First-principles data

Q: What does r²SCAN give for cubic CoMnRhSi (F-43m)?
A: The B_0 is 223 GPa.

Q: What does r²SCAN give for Sr2Ga3Ge (Pmm2)?
A: The B_0 is 51 GPa.

Q: What does r²SCAN give for Ag2CuAlSe4 (I-4)?
A: The B_0 is 62 GPa.

Q: What does r²SCAN give for cubic AgNi4Ta (F-43m)?
A: The B_0 is 225 GPa.

Q: What does r²SCAN give for tetragonal Fe2GaSi (P4/mmm)?
A: The B_0 is 235 GPa.

Task: estimate the r²SCAN result for orthorhombic Ba2BiO6V (Cmc21).
Answer: B_0 43 GPa

Q: What does r²SCAN give for tetragonal CoMoTa2 (P4/mmm)?
A: The B_0 is 223 GPa.

Task: estimate the r²SCAN result for tetragonal Al5RhRu4 (P4/mmm).
Answer: B_0 221 GPa

Q: What does r2SCAN+U give for tetragonal HfMnO6Ti (P42nm)?
A: The B_0 is 230 GPa.

Task: estimate the r²SCAN result for hexagonal AsMnRu (P-62m).
Answer: B_0 172 GPa

Task: estimate the r²SCAN result for monoclinic Al2Au2SSe3 (C2).
Answer: B_0 33 GPa

Q: What does r2SCAN+rVV10 give for rhombohedral S8TeTi3 (R-3m)?
A: The B_0 is 38 GPa.

Q: What does r²SCAN give for monoclinic AsSc4Se2Sn (P2/m)?
A: The B_0 is 78 GPa.

Task: estimate the r²SCAN result for tetragonal SCBO (SrCu2(BO3)2) (I4/mcm).
Answer: B_0 86 GPa

Q: What does r²SCAN give for SrRhPdSb2 (P4/nmm)?
A: The B_0 is 91 GPa.

Q: What does r²SCAN give for monoclinic Co2La2Sn (C2/c)?
A: The B_0 is 59 GPa.

Q: What does r²SCAN give for tetragonal Au12Ca (I4/mmm)?
A: The B_0 is 124 GPa.

Task: estimate the r2SCAN+rVV10 result for tetragonal La8Sb5Se (I-4).
Answer: B_0 60 GPa

Q: What does r2SCAN+rVV10 give for rhombohedral Ge3SSe3Y8 (R-3m)?
A: The B_0 is 73 GPa.

Task: estimate the r²SCAN result for ZnAl2Se2S2 (C2).
Answer: B_0 48 GPa

Task: estimate the r2SCAN+rVV10 result for tetragonal Bi2SSc2Sr2 (I4/mmm).
Answer: B_0 50 GPa

Q: What does r2SCAN+rVV10 give for La2AgBi (P4/mmm)?
A: The B_0 is 57 GPa.

Q: What does r²SCAN give for orthorhombic Cu4Ge4Sc2Y (Immm)?
A: The B_0 is 115 GPa.

Task: estimate the r²SCAN result for orthorhombic GaIn2Mg8 (Immm).
Answer: B_0 44 GPa

Q: What does r²SCAN give for monoclinic K3NdO8P2 (P21/m)?
A: The B_0 is 58 GPa.

Q: What does r2SCAN+rVV10 give for monoclinic Cd3(C4O4)2(OH)2 (C2/m)?
A: The B_0 is 54 GPa.

Task: estimate the r²SCAN result for La3Y3MgS8 (R-3m).
Answer: B_0 80 GPa

Task: estimate the r²SCAN result for monoclinic Mg5Rh (C2/m).
Answer: B_0 50 GPa

Task: estimate the r²SCAN result for Ho3Pt4 (R-3).
Answer: B_0 128 GPa

Q: What does r²SCAN give for RbAu(SeO4)2 (C2/m)?
A: The B_0 is 25 GPa.

Task: estimate the r2SCAN+rVV10 result for triclinic C15H23NO5 (P1).
Answer: B_0 14 GPa

Q: What does r²SCAN give for tetragonal Mg3Rh4Zr (P4/mmm)?
A: The B_0 is 142 GPa.